DFT results

[DFT (r2SCAN)] am-InGaZnO4, In atom (neighbours O at 2.06, 2.10, 2.10, 2.28 and 2.36 Å; nearest metal Ga at 2.96 Å; 2.15 Å from the defect) at an O vacancy (charge +1; the missing O was bonded to 2 In and 1 Ga; nearest metals Ga at 1.9 Å, In at 2.1 Å, In at 3.0 Å, Ga at 3.7 Å and Ga at 3.7 Å) (remark: a learned potential made the glass; it may ionize in a larger cell; this form is never the stable one in HSE06): s-channel spin population in the atom's projector augmented-wave sphere = 0.021 electrons, α minus β p-electron population in the atom's PAW sphere = 0.023 electrons, d-projected spin population within the atomic PAW sphere = 0.009 electrons